First-principles data

Q: What does PBEsol give for cubic SnZn₂Ca (space group Fm3̄m)?
A: The formation energy is -0.2 eV/atom.

Q: What does LDA give for orthorhombic In₂Ir₂B (space group Immm)?
A: The calculated band gap is 0.0 eV.

Task: estimate the vdW-DF2 result for tetragonal ordered Zn₀.₅Cd₀.₅O (space group P4/mmm) (under uniaxial strain of +1.2% in the [001] direction).
Answer: volume 13 Å³/atom

Q: What does rev-vdW-DF2 give for Zr2Fe2Ga (space group C2/m)?
A: The density of states within about 0.4 eV of the Fermi level is 0.917 states/eV per atom.

Q: What does rVV10 give for trigonal GeSSe (space group P3m1) (at the lattice parameters of HfSSe)?
A: The calculated band gap is 0.0 eV.

Q: What does PBEsol give for rhombohedral ordered Mg₀.₅Cd₀.₅Te (space group R3m)?
A: The lowest optical phonon at the zone centre (negative if imaginary) is 31.70 cm⁻¹, the mean lattice thermal conductivity at 300 K is 5.208 W/(m K), the lattice thermal conductivity across the c axis at 300 K is 5.428 W/(m K), the lattice thermal conductivity along the c axis at 300 K is 4.768 W/(m K) and the mean lattice thermal conductivity at 300 K with a single isotope of each element is 5.312 W/(m K).

Task: estimate the SOGGA result for tetragonal Ga₃IrLa (space group I4mm).
Answer: formation energy -0.7 eV/atom

Q: What does r2SCAN give for rhombohedral GaZr₂C (space group R3m)?
A: The resistivity times mean free path, ρλ (in the basal plane) is 14.21 10⁻¹⁶ Ω m² and the resistivity times mean free path, ρλ (along c) is 73.26 10⁻¹⁶ Ω m².